Simulation summary

crystal & space group & system & method & remark & result \\
\hline
α-quartz SiO2 & P3221 & Er on Si's site & r2SCAN with HSE06 band edges + a polaron self-interaction correction & this method missed its lab check on levels & zero-phonon energy for electron capture at a centre of charge 0 5.26 eV; Franck-Condon shift d$_{FC}$ for capture of an electron by a center of charge 0 1.31 eV; avg. phonon energy (e⁻ capture at q = 0) 83 meV; lower bound on the electron–phonon coupling strength (Huang–Rhys S) for electron capture at defect charge 0 15.8; classical barrier for electron capture by multiphonon emission at a center of charge 0 2.97 eV; PL FWHM (300 K, electron capture, initial charge 0) 0.81 eV \\
monoclinic ordered Sc$_{0.125}$Al$_{0.875}$N & Cm, no. 8 & sodium substituting for scandium, an ordered alloy & HSE06 hybrid DFT & a charge may not be stable & zero-phonon energy for electron capture at a centre of charge -1 3.26 eV; Franck-Condon shift d$_{FC}$ for capture of an electron by a center of charge -1 0.73 eV; avg. phonon energy (e⁻ capture at q = -1) 76 meV; lower bound on the electron–phonon coupling strength (Huang–Rhys S) for electron capture at defect charge -1 9.6; classical barrier for electron capture by multiphonon emission at a center of charge -1 2.17 eV; peak emission energy E$_{em}$ for electron capture at charge -1 (if radiative) 2.53 eV \\
cubic C & Fd$\bar{3}$m, no. 227 & hydrogen at an interstitial site & r2SCAN with HSE06 band edges & not checked against measurements & zero-phonon energy for electron capture at a centre of charge +1 3.77 eV; Franck-Condon shift d$_{FC}$ for capture of an electron by a center of charge +1 1.26 eV; avg. phonon energy (e⁻ capture at q = +1) 109 meV; lower bound on the electron–phonon coupling strength (Huang–Rhys S) for electron capture at defect charge +1 11.5; classical barrier for electron capture by multiphonon emission at a center of charge +1 1.25 eV; PL FWHM (300 K, electron capture, initial charge +1) 0.89 eV \\
triclinic ordered Hf$_{0.5}$Zr$_{0.5}$O$_2$ & P$\bar{1}$, no. 2 & lanthanum substituting for zirconium, an ordered alloy & r2SCAN with HSE06 band edges + a polaron self-interaction correction & a charge may not be stable; this method missed its lab check on levels & zero-phonon energy for electron capture at a centre of charge 0 4.37 eV; Franck-Condon shift d$_{FC}$ for capture of an electron by a center of charge 0 1.23 eV; avg. phonon energy (e⁻ capture at q = 0) 67 meV; lower bound on the electron–phonon coupling strength (Huang–Rhys S) for electron capture at defect charge 0 18.3; classical barrier for electron capture by multiphonon emission at a center of charge 0 2.01 eV; PL FWHM (300 K, electron capture, initial charge 0) 0.73 eV \\
monoclinic ZrO$_2$ & - & lead substituting for zirconium & r2SCAN with HSE06 band edges & - & E$_{ZPL}$ (hole capture, initial charge -2) 2.91 eV; relaxation energy for hole capture in charge state -2 0.78 eV; average phonon energy for hole capture in charge state -2 65 meV; HR factor S, lower limit (h⁺ capture, charge state -2) 12.1; classical barrier ΔE$_b$ for non-radiative hole capture in the -2 charge state 1.45 eV; emission FWHM at 300 K for hole capture in charge state -2 0.58 eV \\
GeSi3 & P-4m2 & vanadium (V, which isn't a vacancy) on Ge's site, an ordered alloy & r2SCAN with HSE06 band edges & this method missed its lab check on levels & zero-phonon energy for electron capture at a centre of charge 0 0.71 eV; Franck-Condon shift d$_{FC}$ for capture of an electron by a center of charge 0 0.06 eV; PL FWHM (300 K, electron capture, initial charge 0) 0.13 eV \\
BN & F-43m & La on B's site & HSE06 hybrid DFT & not converged with the cell's size & zero-phonon energy for electron capture at a centre of charge +1 4.97 eV; Franck-Condon shift d$_{FC}$ for capture of an electron by a center of charge +1 0.68 eV; avg. phonon energy (e⁻ capture at q = +1) 85 meV; lower bound on the electron–phonon coupling strength (Huang–Rhys S) for electron capture at defect charge +1 8.0; classical barrier for electron capture by multiphonon emission at a center of charge +1 6.74 eV; peak emission energy E$_{em}$ for electron capture at charge +1 (if radiative) 4.29 eV \\
CuAu-ordered GaAlAs2 & P-4m2 & W on Ga's site, an ordered alloy & r2SCAN with HSE06 band edges & - & E$_{ZPL}$ (hole capture, initial charge 0) 1.14 eV; relaxation energy for hole capture in charge state 0 0.08 eV; emission FWHM at 300 K for hole capture in charge state 0 0.15 eV \\
sinoite (Si$_2$ON$_2$) & - & boron at an interstitial site & DD-RSH-CAM & a lower state may be missing; this method missed its lab check on levels & E$_{ZPL}$ (hole capture, initial charge -1) 4.28 eV; relaxation energy for hole capture in charge state -1 0.92 eV; average phonon energy for hole capture in charge state -1 107 meV; classical barrier ΔE$_b$ for non-radiative hole capture in the -1 charge state 3.08 eV; free-to-bound emission peak (radiative hole capture, initial q = -1) 3.37 eV; emission FWHM at 300 K for hole capture in charge state -1 0.75 eV \\
β-SiC & - & palladium at an interstitial site & r2SCAN with HSE06 band edges & a lower state may be missing & E$_{ZPL}$ (hole capture, initial charge 0) 1.13 eV; relaxation energy for hole capture in charge state 0 0.68 eV; average phonon energy for hole capture in charge state 0 34 meV; HR factor S, lower limit (h⁺ capture, charge state 0) 19.8; classical barrier ΔE$_b$ for non-radiative hole capture in the 0 charge state 0.07 eV \\
cubic Y$_2$O$_3$ & Ia$\bar{3}$, no. 206 & strontium substituting for yttrium, on the 8a site with 6 O neighbours at a mean 2.28 Å & HSE06 hybrid DFT & a lower state may be missing; not checked against measurements & zero-phonon energy for electron capture at a centre of charge 0 5.00 eV; Franck-Condon shift d$_{FC}$ for capture of an electron by a center of charge 0 1.26 eV; avg. phonon energy (e⁻ capture at q = 0) 48 meV; lower bound on the electron–phonon coupling strength (Huang–Rhys S) for electron capture at defect charge 0 26.1; classical barrier for electron capture by multiphonon emission at a center of charge 0 2.77 eV; peak emission energy E$_{em}$ for electron capture at charge 0 (if radiative) 3.74 eV \\
alpha-Ga$_2$O$_3$ & - & gadolinium substituting for gallium & DD-RSH-CAM & - & zero-phonon energy for electron capture at a centre of charge +1 4.37 eV; Franck-Condon shift d$_{FC}$ for capture of an electron by a center of charge +1 1.61 eV; avg. phonon energy (e⁻ capture at q = +1) 54 meV; lower bound on the electron–phonon coupling strength (Huang–Rhys S) for electron capture at defect charge +1 29.8; classical barrier for electron capture by multiphonon emission at a center of charge +1 1.17 eV; peak emission energy E$_{em}$ for electron capture at charge +1 (if radiative) 2.75 eV \\
cubic CaF$_2$ & Fm$\bar{3}$m, no. 225 & vanadium substituting for calcium & HSE06 hybrid DFT & this method missed its lab check on levels & E$_{ZPL}$ (hole capture, initial charge 0) 5.52 eV; relaxation energy for hole capture in charge state 0 2.11 eV; average phonon energy for hole capture in charge state 0 45 meV; HR factor S, lower limit (h⁺ capture, charge state 0) 47.2; classical barrier ΔE$_b$ for non-radiative hole capture in the 0 charge state 1.38 eV; free-to-bound emission peak (radiative hole capture, initial q = 0) 3.41 eV \\
Ge4Se3S & P-1 & C on Ge's site, an ordered alloy, on the 2i site with 3 Se neighbours at a mean 2.55 Å & DD-RSH-CAM & - & zero-phonon energy for electron capture at a centre of charge +1 0.80 eV; Franck-Condon shift d$_{FC}$ for capture of an electron by a center of charge +1 0.39 eV; avg. phonon energy (e⁻ capture at q = +1) 19 meV; lower bound on the electron–phonon coupling strength (Huang–Rhys S) for electron capture at defect charge +1 19.8; classical barrier for electron capture by multiphonon emission at a center of charge +1 0.11 eV; peak emission energy E$_{em}$ for electron capture at charge +1 (if radiative) 0.41 eV \\
cubic ordered InAs$_{0.25}$P$_{0.75}$ & P$\bar{4}$3m, no. 215 & boron substituting for phosphorus, an ordered alloy & HSE06 hybrid DFT & - & zero-phonon energy for electron capture at a centre of charge -1 0.62 eV; Franck-Condon shift d$_{FC}$ for capture of an electron by a center of charge -1 0.26 eV; avg. phonon energy (e⁻ capture at q = -1) 20 meV; lower bound on the electron–phonon coupling strength (Huang–Rhys S) for electron capture at defect charge -1 12.8; classical barrier for electron capture by multiphonon emission at a center of charge -1 0.13 eV; peak emission energy E$_{em}$ for electron capture at charge -1 (if radiative) 0.36 eV \\
rhombohedral AlF$_3$ & - & chlorine substituting for fluorine & HSE06 hybrid DFT & - & zero-phonon energy for electron capture at a centre of charge +1 8.24 eV; Franck-Condon shift d$_{FC}$ for capture of an electron by a center of charge +1 1.75 eV; avg. phonon energy (e⁻ capture at q = +1) 62 meV; lower bound on the electron–phonon coupling strength (Huang–Rhys S) for electron capture at defect charge +1 28.1; classical barrier for electron capture by multiphonon emission at a center of charge +1 6.03 eV; peak emission energy E$_{em}$ for electron capture at charge +1 (if radiative) 6.49 eV \\